Relaxed structures from a DFT study of the reaction H2S(g) → SH* + H* (dissociative adsorption; SH goes to the Al atom and H to the Sb atom) at two bonded surface atoms (bare Al and bare Sb) on clean AlSb(110)

They can include metastable forms and reference structures, such as a clean host or a free molecule. Learned potentials proposed many of the starting structures, and made any amorphous part.

A slab (Al30H14SSb30), relaxed in r2SCAN+rVV10 with the first 24 atoms held:
75
Lattice="13.0637 0 0 0 12.3166 0 0 0 25" pbc="T T F"
H 2.177 3.626 6
H 6.532 3.626 6
H 10.886 3.626 6
H 2.177 9.784 6
H 6.532 9.784 6
H 10.886 9.784 6
H 0 0.912 6.114
H 4.355 0.912 6.114
H 8.709 0.912 6.114
H 0 7.071 6.114
H 4.355 7.071 6.114
H 8.709 7.071 6.114
Al 0 0 7.404
Al 4.355 0 7.404
Al 8.709 0 7.404
Sb 2.177 4.619 7.404
Sb 6.532 4.619 7.404
Sb 10.886 4.619 7.404
Al 0 6.158 7.404
Al 4.355 6.158 7.404
Al 8.709 6.158 7.404
Sb 2.177 10.777 7.404
Sb 6.532 10.777 7.404
Sb 10.886 10.777 7.404
Al 10.887 3.005 9.549
Al 2.179 9.157 9.544
Al 6.53 9.157 9.545
Al 10.886 9.161 9.55
Sb 4.355 1.47 9.603
Sb 8.712 1.465 9.604
Sb 13.062 1.465 9.605
Al 2.174 3.003 9.55
Al 6.535 3.004 9.55
Sb -0.001 7.621 9.609
Sb 4.355 7.618 9.603
Sb 8.71 7.621 9.609
Al 4.355 6.057 11.74
Sb 2.179 10.689 11.745
Sb 6.532 10.689 11.746
Sb 2.174 4.515 11.763
Sb 6.536 4.515 11.762
Sb 10.887 4.514 11.765
Al -0.001 6.069 11.757
Al 8.71 6.068 11.758
Sb 10.887 10.68 11.762
Al 0 12.234 11.754
Al 4.355 12.243 11.754
Al 8.711 12.235 11.754
Sb 0.011 1.487 13.925
Sb 4.354 1.511 13.919
Sb 8.698 1.486 13.925
Sb 0.004 7.64 13.926
Sb 4.354 7.613 13.884
Sb 8.705 7.641 13.927
Al 10.886 3.028 14.02
Al 2.176 3.067 14.042
Al 6.533 3.066 14.041
Al 2.197 9.177 13.97
Al 6.512 9.178 13.969
Al 10.886 9.184 14.005
Al 0.011 5.601 15.598
Al 8.701 5.6 15.598
Al 4.355 11.786 15.564
Al 8.734 11.764 15.584
Al 13.04 11.766 15.584
Al 4.357 5.849 15.863
Sb 2.18 10.5 16.32
Sb 6.53 10.499 16.319
Sb 10.888 4.332 16.359
Sb 2.193 4.36 16.375
Sb 6.519 4.359 16.374
Sb 10.887 10.466 16.373
H 3.376 8.212 17.437
H 5.332 8.218 17.432
S 4.357 7.34 17.826

A slab (Al30H14SSb30), relaxed in r2SCAN+rVV10 with the first 24 atoms held:
75
Lattice="13.0637 0 0 0 12.3166 0 0 0 25" pbc="T T F"
H 2.177 3.626 6
H 6.532 3.626 6
H 10.886 3.626 6
H 2.177 9.784 6
H 6.532 9.784 6
H 10.886 9.784 6
H 0 0.912 6.114
H 4.355 0.912 6.114
H 8.709 0.912 6.114
H 0 7.071 6.114
H 4.355 7.071 6.114
H 8.709 7.071 6.114
Al 0 0 7.404
Al 4.355 0 7.404
Al 8.709 0 7.404
Sb 2.177 4.619 7.404
Sb 6.532 4.619 7.404
Sb 10.886 4.619 7.404
Al 0 6.158 7.404
Al 4.355 6.158 7.404
Al 8.709 6.158 7.404
Sb 2.177 10.777 7.404
Sb 6.532 10.777 7.404
Sb 10.886 10.777 7.404
Al 10.887 3.004 9.548
Al 2.18 9.157 9.546
Al 6.531 9.156 9.544
Al 10.888 9.158 9.548
Sb 0.001 1.466 9.605
Sb 4.355 1.47 9.603
Sb 8.711 1.465 9.604
Al 2.176 3.005 9.551
Al 6.535 3.004 9.551
Sb 0.002 7.62 9.609
Sb 4.356 7.618 9.606
Sb 8.71 7.621 9.608
Al 4.356 6.06 11.746
Sb 2.181 10.685 11.749
Sb 6.534 10.689 11.745
Sb 2.176 4.517 11.766
Sb 6.539 4.516 11.763
Sb 10.886 4.515 11.762
Al 0.001 6.068 11.758
Al 8.712 6.07 11.757
Sb 10.893 10.679 11.759
Al 0.004 12.234 11.752
Al 4.356 12.24 11.751
Al 8.716 12.23 11.75
Sb 0.013 1.488 13.921
Sb 4.355 1.506 13.915
Sb 8.705 1.48 13.922
Sb 0.008 7.64 13.927
Sb 4.347 7.625 13.892
Sb 8.708 7.647 13.923
Al 6.537 3.05 14.028
Al 10.89 3.026 14.016
Al 2.18 3.06 14.037
Al 2.19 9.19 13.987
Al 6.511 9.179 13.971
Al 10.892 9.185 14.005
Al 0.021 5.604 15.602
Al 8.712 5.603 15.587
Al 4.338 11.784 15.566
Al 8.739 11.762 15.586
Al 13.059 11.768 15.58
Al 4.36 5.84 15.847
Sb 6.527 4.358 16.349
Sb 2.178 10.49 16.343
Sb 6.525 10.507 16.316
Sb 10.894 4.333 16.354
Sb 2.201 4.353 16.369
Sb 10.897 10.471 16.369
H 5.24 8.312 17.393
S 4.301 7.399 17.801
H 5.186 6.711 18.552

A slab (Al30H14SSb30), relaxed in r2SCAN+rVV10 with the first 24 atoms held:
75
Lattice="13.0637 0 0 0 12.3166 0 0 0 25" pbc="T T F"
H 2.177 3.626 6
H 6.532 3.626 6
H 10.886 3.626 6
H 2.177 9.784 6
H 6.532 9.784 6
H 10.886 9.784 6
H 0 0.912 6.114
H 4.355 0.912 6.114
H 8.709 0.912 6.114
H 0 7.071 6.114
H 4.355 7.071 6.114
H 8.709 7.071 6.114
Al 0 0 7.404
Al 4.355 0 7.404
Al 8.709 0 7.404
Sb 2.177 4.619 7.404
Sb 6.532 4.619 7.404
Sb 10.886 4.619 7.404
Al 0 6.158 7.404
Al 4.355 6.158 7.404
Al 8.709 6.158 7.404
Sb 2.177 10.777 7.404
Sb 6.532 10.777 7.404
Sb 10.886 10.777 7.404
Al 10.887 3.005 9.55
Al 2.18 9.157 9.544
Al 6.53 9.158 9.546
Al 10.885 9.16 9.549
Sb 4.355 1.469 9.602
Sb 8.711 1.466 9.604
Sb 13.062 1.465 9.605
Al 2.175 3.004 9.55
Al 6.535 3.004 9.551
Sb -0.001 7.622 9.608
Sb 4.355 7.617 9.606
Sb 8.709 7.621 9.608
Al 4.356 6.059 11.748
Sb 2.178 10.687 11.745
Sb 6.533 10.686 11.75
Sb 2.174 4.516 11.762
Sb 6.536 4.516 11.763
Sb 10.887 4.517 11.765
Al 0 6.07 11.756
Al 8.71 6.071 11.759
Sb 10.883 10.679 11.76
Al 4.356 12.239 11.751
Al 8.709 12.235 11.753
Al 13.06 12.23 11.751
Sb 0.006 1.479 13.922
Sb 4.356 1.506 13.914
Sb 8.7 1.489 13.921
Sb 0.005 7.644 13.925
Sb 4.363 7.623 13.892
Sb 8.704 7.641 13.928
Al 10.886 3.029 14.017
Al 2.173 3.051 14.027
Al 6.532 3.061 14.036
Al 2.199 9.179 13.971
Al 6.52 9.19 13.988
Al 10.885 9.185 14.005
Al -0.001 5.6 15.589
Al 8.692 5.604 15.603
Al 4.377 11.784 15.565
Al 8.718 11.766 15.579
Al 13.038 11.76 15.585
Al 4.349 5.839 15.851
Sb 2.189 10.509 16.316
Sb 6.535 10.489 16.346
Sb 10.88 4.332 16.359
Sb 2.183 4.354 16.352
Sb 6.51 4.354 16.369
Sb 10.879 10.471 16.37
H 3.473 8.327 17.386
S 4.39 7.397 17.814
H 3.472 6.723 18.537
